ISY [Pmmn] / HISS / calculated energy gap 4.08 eV
BrCl$_{3}$PdTl$_{2}$ [Amm2], zinc-for-thallium substitution, substituted fraction x = 1/8 / r²SCAN+rVV10 / substitution energy E$_{sub}$ 1.45 eV
As$_{4}$Cs$_{4}$Cu$_{3}$Ni [P1] / DFT-HSE06 (remark: doubtful: it includes the strain energy of another functional's geometry) / mixing energy relative to CsCuAs and CsNiAs in the C2/m structure -12.95 meV atom⁻¹
HgSe [Pmn21], (100) surface, 15.8 Å film / DFT-r2SCAN / ionization potential 5.32 eV [measured: HgSe (F-43m): ionisation energy = 5.8 eV (photoelectric threshold)]